rev-vdW-DF2 on r2SCAN+rVV10 geometries predicts that one Xe atom in C96H54 model of a-C:H at 36 at% H (bottleneck site of one cell, centred 1.79 Å from the nearest atom of the original gas-free glass, encircled by 24 C ring atoms, nearest contact xenon to hydrogen at 2.27 Å) (remark: not checked against measurements; the glass is a bond-switching model) has a permeation energy barrier ΔE_perm (top of the easiest pathway through the glass, with the free gas as zero) of 3.40 eV and a migration barrier from the lowest-energy site to the highest saddle point on the most favorable path through the glass of 3.57 eV.
r2SCAN on r2SCAN+rVV10 geometries gives one Cl2 molecule in organosilicate glass (SiCOH) with CH3/Si = 2/3 (Si27C18O45H54 model) (bottleneck of one cell, d(center–nearest atom) = 1.96 Å in the unperturbed host, guest–host d_min = 2.62 Å for Cl···H) (remark: not checked against measurements; the glass is a bond-switching model; for the intact gas, which may also react with the glass; a lower path may be missing) a permeation energy barrier ΔE_perm (top of the easiest pathway through the glass, with the free gas as zero) of 0.51 eV and a migration barrier from the lowest-energy site to the highest saddle point on the most favorable path through the glass of 0.66 eV.
rev-vdW-DF2 on r2SCAN+rVV10 geometries gives one NO molecule in amorphous SiO2 (at one cell's bottleneck, in a ring of 8 Si and 8 O atoms, centred 2.04 Å from the nearest atom of the undisturbed glass, closest contact N to O 2.47 Å) (remark: not checked against measurements; a learned potential made the glass; the search can miss sites where the gas takes an electron or reacts) a permeation energy barrier ΔE_perm (top of the easiest pathway through the glass, with the free gas as zero) of 0.77 eV and a migration barrier from the lowest-energy site to the highest saddle point on the most favorable path through the glass of 1.10 eV.
r2SCAN on r2SCAN+rVV10 geometries predicts that one H2O molecule in borophosphosilicate glass with three B and two P to 14 Si (modelled as Si28B6P4O75) (at one cell's bottleneck, in a ring of 6 Si, 3 B, 1 P and 10 O atoms, centred 1.98 Å from the nearest atom of the undisturbed glass, closest contact H to O 1.77 Å) (remark: not checked against measurements; the glass is a bond-switching model) has a permeation energy barrier ΔE_perm (top of the easiest pathway through the glass, with the free gas as zero) of 0.27 eV and a migration barrier from the lowest-energy site to the highest saddle point on the most favorable path through the glass of 0.79 eV.
r2SCAN on r2SCAN+rVV10 geometries gives one HF molecule in amorphous hydrogenated silicon carbide (a-SiC:H) containing 42 at.% hydrogen (Si40C44H60 model) (single-cell bottleneck, ring: 12 Si + 12 C, centre to nearest atom of unperturbed glass: 1.52 Å, shortest contact: H–H 1.15 Å) (remark: not checked against measurements; the glass is a bond-switching model) a permeation energy barrier ΔE_perm (top of the easiest pathway through the glass, with the free gas as zero) of 0.87 eV and a migration barrier from the lowest-energy site to the highest saddle point on the most favorable path through the glass of 1.08 eV.
r2SCAN on r2SCAN+rVV10 geometries gives one CO molecule in phosphosilicate glass with one P to eight Si (modelled as Si32P4O74) (at one cell's bottleneck, in a ring of 9 Si, 1 P and 10 O atoms, centred 2.13 Å from the nearest atom of the undisturbed glass, closest contact C to O 2.47 Å) (remark: not checked against measurements; the glass is a bond-switching model) a permeation energy barrier ΔE_perm (top of the easiest pathway through the glass, with the free gas as zero) of 0.95 eV and a migration barrier from the lowest-energy site to the highest saddle point on the most favorable path through the glass of 0.97 eV.
r2SCAN on r2SCAN+rVV10 geometries gives one H2O molecule in carbon-doped oxide (SiCOH) with one CH3 for every three Si (amorphous Si30C10O55H30 model) (single-cell bottleneck in a ring containing 10 silicon and 10 oxygen atoms, center-to-nearest-atom distance 2.58 Å in the pristine glass, closest approach 1.86 Å between H and O) (remark: not checked against measurements; the glass is a bond-switching model) a permeation energy barrier ΔE_perm (top of the easiest pathway through the glass, with the free gas as zero) of 0.11 eV and a migration barrier from the lowest-energy site to the highest saddle point on the most favorable path through the glass of 0.50 eV.
r2SCAN on r2SCAN+rVV10 geometries gives one Xe atom in sp²-bonded amorphous BN (bottleneck of one cell, ring atoms: 9 B and 9 N, center to nearest atom of unperturbed glass: 1.52 Å, shortest contact: 2.63 Å for Xe–B) (remark: not checked against measurements; the glass is a bond-switching model; bonds of the glass change) a permeation energy barrier ΔE_perm (top of the easiest pathway through the glass, with the free gas as zero) of 5.23 eV and a migration barrier from the lowest-energy site to the highest saddle point on the most favorable path through the glass of 4.89 eV.
PBE0-D3(BJ) on r2SCAN+rVV10 geometries gives one He atom in hydrogenated amorphous silicon nitride (a-SiN:H, 20 at.% H, Si44N62H26 supercell) (in one cell's bottleneck window, ringed by 6 silicon and 6 nitrogen atoms, centered 1.65 Å from the nearest atom of the unperturbed matrix, closest approach 1.76 Å between helium and hydrogen) (remark: not checked against measurements; the glass is a bond-switching model) a permeation energy barrier ΔE_perm (top of the easiest pathway through the glass, with the free gas as zero) of 1.02 eV and a migration barrier from the lowest-energy site to the highest saddle point on the most favorable path through the glass of 0.98 eV.
r2SCAN+rVV10 predicts that one Ne atom in amorphous SiBCN (hydrogen content 8 at.%, cell composition Si28B24N54C8H10) (one cell's bottleneck, ring composition 8 Si, 3 B, 11 N, center 1.97 Å from the nearest unperturbed host atom, shortest guest–host distance 2.06 Å (Ne–H)) (remark: not checked against measurements; the glass is a bond-switching model) has a permeation energy barrier ΔE_perm (top of the easiest pathway through the glass, with the free gas as zero) of 0.37 eV, a migration barrier from the lowest-energy site to the highest saddle point on the most favorable path through the glass of 0.55 eV and a ZPE-corrected minus uncorrected permeation barrier of 0.03 eV.
rev-vdW-DF2 on r2SCAN+rVV10 geometries predicts that one CO2 molecule in hydrogenated amorphous silicon carbonitride (SiCN:H) with 39% H (modelled as Si36N22C28H54) (at one cell's bottleneck, centred 1.9 Å from the nearest atom of the undisturbed glass, closest contact C to H 2.02 Å) (remark: not checked against measurements; the glass is a bond-switching model; for the intact gas, which may also react with the glass) has a permeation energy barrier ΔE_perm (top of the easiest pathway through the glass, with the free gas as zero) of 0.30 eV and a migration barrier from the lowest-energy site to the highest saddle point on the most favorable path through the glass of 0.60 eV.
rev-vdW-DF2 on r2SCAN+rVV10 geometries predicts that one Kr atom in bridged organosilica glass (SiCOH) with 25% CH2 and 75% O bridges (simulated as Si32C16O48H32) (one cell's bottleneck, ring composition 8 Si, 2 C, 6 O, center 1.7 Å from the nearest unperturbed host atom, shortest guest–host distance 2.77 Å (Kr–H)) (remark: not checked against measurements; the glass is a bond-switching model) has a permeation energy barrier ΔE_perm (top of the easiest pathway through the glass, with the free gas as zero) of 1.07 eV and a migration barrier from the lowest-energy site to the highest saddle point on the most favorable path through the glass of 1.29 eV.
r2SCAN+rVV10 gives one N2 molecule in methylated silica glass (SiCOH) with equal numbers of methyl groups and Si atoms (simulation cell Si22C22O33H66) (bottleneck of one cell, d(center–nearest atom) = 1.55 Å in the unperturbed host, guest–host d_min = 2.46 Å for N···H) (remark: not checked against measurements; the glass is a bond-switching model; what the saddle joins is unconfirmed; the top is approximate, as no saddle converged) a permeation energy barrier ΔE_perm (top of the easiest pathway through the glass, with the free gas as zero) of 0.25 eV, a migration barrier from the lowest-energy site to the highest saddle point on the most favorable path through the glass of 0.46 eV and a ZPE-corrected minus uncorrected permeation barrier of 0.03 eV.
r2SCAN on r2SCAN+rVV10 geometries gives one CO molecule in H-free amorphous silicon oxycarbide with 9 at.% C (Si42C10O64 model) (single-cell bottleneck in a ring containing 7 silicon and 7 oxygen atoms, center-to-nearest-atom distance 2.31 Å in the pristine glass, closest approach 2.52 Å between C and O) (remark: not checked against measurements; the glass is a bond-switching model; for the intact gas, which may also react with the glass) a permeation energy barrier ΔE_perm (top of the easiest pathway through the glass, with the free gas as zero) of 0.93 eV and a migration barrier from the lowest-energy site to the highest saddle point on the most favorable path through the glass of 1.07 eV.
rev-vdW-DF2 on r2SCAN+rVV10 geometries predicts that one CO2 molecule in amorphous SiOCN (hydrogen content 11 at.%, cell composition Si40O40N18C10H14) (at one cell's bottleneck, in a ring of 8 Si, 2 C, 1 N and 5 O atoms, centred 1.86 Å from the nearest atom of the undisturbed glass, closest contact C to H 2.35 Å) (remark: not checked against measurements; the glass is a bond-switching model; for the intact gas, which may also react with the glass) has a permeation energy barrier ΔE_perm (top of the easiest pathway through the glass, with the free gas as zero) of 1.26 eV and a migration barrier from the lowest-energy site to the highest saddle point on the most favorable path through the glass of 1.82 eV.